Computed values

According to HSE, the (100) surface of CaMgP (space group I4/mmm) (4.1 Å film) (remark: doubtful: it includes the strain energy of another functional's geometry) has a γ_surf of 0.8 J/m2.
At the PET-OMAD-S (machine-learned potential) level, the CuIrMg₃ (100) surface (space group Cmcm, orthorhombic) (8.9 Å film) shows a γ_surf of 1.0 J/m2.
According to r²SCAN, the InNb₄C₂Se (112̄0) surface (space group P6̄m2, hexagonal) (8.1 Å film) has a γ_surf of 2.0 J/m2.
At the PET-OMat-S (machine-learned potential) level, the GaCu₂Ti₃ (110) surface (space group P4/mmm, tetragonal) (7.9 Å film) shows a γ_surf of 1.6 J/m2.
At the r²SCAN level, the Pt₄RhTa₅ (110) surface (space group P4/mmm, tetragonal) (7.9 Å film) shows a γ_surf of 2.8 J/m2.
According to EAM (force field), the (001) surface of Pt5NiCu6 (space group Immm) (11.4 Å film) has a γ_surf of 2.5 J/m2.
According to r²SCAN, the (100) surface of Ca2Pd3 (space group P4/mbm) (10.5 Å film) has a γ_surf of 1.0 J/m2.
At the PET-OMat-S (machine-learned potential) level, the ULi₄O₅ (110) surface (space group I4/m, tetragonal) (4.7 Å film) shows a γ_surf of 0.5 J/m2.
At the r2SCAN+D3(BJ)-ATM level, the VCa₂O₄ (010) surface (space group Pbam, orthorhombic) (4.6 Å film) shows a γ_surf of 1.7 J/m2.
According to DFT-LDA, the CaO (0001) surface (space group P6₃/mmc, hexagonal) (9.5 Å film) (remark: doubtful: it includes the strain energy of another functional's geometry) has a γ_surf of 0.8 J/m2. As measured, CaO (Fm-3m) has a mean surface energy of 1.31 J/m² (298 K, surface enthalpy).
At the r2SCAN+D3(BJ)-ATM+SOC level, the InRh₂Zr₂ (100) surface (space group P4/mbm, tetragonal) (7.5 Å film) shows a γ_surf of 2.0 J/m2.
At the rSCAN level, the (001) surface of CaZnP (space group C2/m) (12.5 Å film) (remark: doubtful: it includes the strain energy of another functional's geometry) shows a γ_surf of 0.6 J/m2.
At the GGA-PBEsol level, the AlZn₅Cu₆ (010) surface (space group Cmmm, orthorhombic) (6.3 Å film) shows a γ_surf of 1.4 J/m2.
At the PET-MAD-S 1.6+D3(BJ) (machine-learned potential) level, the ordered Mg₀.₅Cd₀.₅S₀.₅Se₀.₅ (112̄0) surface (space group P3m1, trigonal) (10.4 Å film) shows a γ_surf of 0.6 J/m2.
According to HSE, the AlGaBAs₃ (100) surface (space group Imm2, orthorhombic) (5.6 Å film) (remark: doubtful: it includes the strain energy of another functional's geometry) has a γ_surf of 0.8 J/m2.
At the r2SCAN+SOC level, the NbZr₂HfN₄ (112̄0) surface (space group R3m, rhombohedral) (4.8 Å film) (remark: doubtful: it includes the strain energy of another functional's geometry) shows a γ_surf of 2.7 J/m2.
According to vdW-DF3-opt1, the Al₂SrGe₂O₈ (101̄1) surface (space group P3̄, trigonal) (11.9 Å film) (remark: doubtful: it includes the strain energy of another functional's geometry) has a γ_surf of 1.2 J/m2.
At the r2SCAN+D3(BJ) level, the Zn₂HgS₂Se (112̄0) surface (space group R3m, rhombohedral) (3.9 Å film) shows a γ_surf of 0.4 J/m2.
At the SevenNet-0 (machine-learned potential) level, the CdSiN₂ (010) surface (space group Pna2₁, orthorhombic) (10.0 Å film) shows a γ_surf of 1.5 J/m2.
At the HISS level, the NiPt₄Fe₄ (100) surface (space group I4/mmm, tetragonal) (16.1 Å film) (remark: doubtful: it includes the strain energy of another functional's geometry) shows a γ_surf of 2.1 J/m2.
At the HSE level, the Sn₆InNi₄ (001) surface (space group I4̄2m, tetragonal) (9.4 Å film) (remark: doubtful: it includes the strain energy of another functional's geometry) shows a γ_surf of 0.6 J/m2.
At the MACE-MPA-0 (machine-learned potential) level, the Co₅V (100) surface (space group Cmmm, orthorhombic) (8.7 Å film) shows a γ_surf of 2.8 J/m2.
According to r2SCAN+SOC, the (001) surface of Hf2Zr2C3 (space group P-1) (11.2 Å film) (remark: doubtful: it includes the strain energy of another functional's geometry) has a γ_surf of 2.2 J/m2.
According to HSE, the (110) surface of zircon-type ScVO4 (space group I41/amd) (7.2 Å film) has a γ_surf of 0.8 J/m2.